DFT results

With DFT-r2SCAN, we obtain for interstitial Ta in amorphous Ru<sub>80</sub>P<sub>20</sub> (inserted into the largest voids, then relaxed, average over sites) (remark: a learned potential made the glass) a Bader charge of Ta (at rest) of 1.47 e, a Bader volume of Ta (at rest) of 12.3 Å³, a magnetic moment of Ta (at rest) of 0 μB and a distance from Ta to its nearest atom (at rest) of 2.55 Å. With DFT-r2SCAN, we obtain for Ta on Ir's site in IrO2 in P42/mnm a Bader charge of Ta of 3.02 e, a magnetic moment of Ta of 0 μB, a relaxation volume of 3.9 Å³ and a shortest Ta-O distance of 1.97 Å. With DFT-r2SCAN, we obtain for Ta migration by the interstitial mechanism in ZrSi2 in Cmcm (axes c < a < b) a Bader charge of Ta (in the lowest state) of 0.16 e, a magnetic moment of Ta (in the lowest state) of 0 μB, a relaxation volume (in the lowest state) of 29.4 Å³, a shortest Ta-Si distance (in the lowest state) of 2.38 Å and a shortest Ta-Zr distance (in the lowest state) of 2.87 Å. Calculations on Ta migration by the vacancy mechanism in V2N in P-31m (on V's site, paired with a vacancy of V) with DFT-r2SCAN yield a Bader charge of Ta (in the lowest state) of 0.94 e, a magnetic moment of Ta (in the lowest state) of 0 μB, a relaxation volume (in the lowest state) of 1.7 Å³ and a shortest Ta-N distance (in the lowest state) of 2.02 Å. With DFT-r2SCAN, we obtain for Ta on Zr's site next to Y on Zr's site in monoclinic ZrO2 in P21/c (charge 0, atom: Ta with 7 O at 1.91 to 2.22 Å, part of the defect) a Bader charge of Ta (ground state) of 2.92 e. With DFT-r2SCAN, we obtain for P1 Ta1 in No. 109 (in the NbAs structure) a Bader charge of Ta (on the site beside 6 P) of 1.29 e and a Bader charge of P (on the site beside 6 Ta) of -1.29 e. With r²SCAN on r²SCAN+rVV10 geometries, we obtain for a Ta atom (bonded to 5 Cl, and to F of the surface) of intact adsorbed TaCl5 on fluorinated monoclinic HfO<sub>2</sub>(-111) with a surface F density of 18.3 × 10¹⁴ cm⁻² (0.76 nm⁻² coverage) (remark: the surface is metastable, as it has a lower form; partly dissociated, with a bond stretched by over 18%; a bond of the surface opens) a Bader charge of Ta (ground state) of 2.58 e, a Bader charge of Ta (with the core hole, counting its charge) of 2.32 e and an adsorbate's gain of Bader electrons with the core hole (which overstates the charge transfer) of 0.16. With DFT-r2SCAN, we obtain for Ta interstitial migration in Ni2 Si1 in No. 62 (lattice parameters b < a < c) a Bader charge of Ta (at the transition state) of 1.17 e, a magnetic moment of Ta (at the transition state) of 0 μB, a relaxation volume (at the transition state) of 29.9 Å³, a shortest Ta-Ni distance (at the transition state) of 2.32 Å and a shortest Ta-Si distance (at the transition state) of 2.41 Å. Calculations on Ta on Ni's site in amorphous Ni60Nb40 (mean over sites) with DFT-r2SCAN (remark: a learned potential made the glass) yield a Bader charge of Ta of 0.50 e, a Bader volume of Ta of 15.9 Å³, a magnetic moment of Ta of 0 μB and a distance from Ta to its nearest atom of 2.46 Å. With r²SCAN on r²SCAN+rVV10 geometries, we obtain for a surface Ta atom (bonded to H and 10 Ta; level with the adsorbate-free surface's top heavy atom; one of 2 alike) beside reacted SiH2Cl2 (split into SiH (on Ta), H (on Ta) and 2 × Cl (on Ta)) on bare Ta(110) (coverage 0.81 per nm²) (remark: other products may be lower) a Bader charge of Ta (ground state) of 0.08 e, a Bader charge of Ta (with the core hole, counting its charge) of -0.61 e and a range of the initial-state Ta 4f7/2 shifts over the like atoms (highest less lowest) of 0.17 eV.